InAs(100) [F-43m] grown on CdS(100) [F-43m], fit 2 by r²SCAN+rVV10 with HSE06 band edges -> valence offset (film less substrate) 1.10 eV
BaTiO3(11-20) [R3m] grown on CaF2(110) [Fm-3m] by r²SCAN+rVV10 with HSE06 band edges -> valence offset (film less substrate) 2.94 eV, conduction offset (film less substrate) -2.89 eV